{"compound": "Ba4SiGeS4Se4", "space_group": "Pm", "system": "+0.75% uniaxial strain along [010]", "method": "DFT (PBEsol)", "ΔE vs. the undeformed cell [meV per atom]": 0.276, "stress along the uniaxial loading direction (positive for tension) [GPa]": 0.416}